First-principles data

SevenNet-l3i5 (machine-learned potential) predicts that Co3PtSi4 [R3] (remark: without LO-TO splitting) has a highest zone-center phonon frequency of 388 cm-1.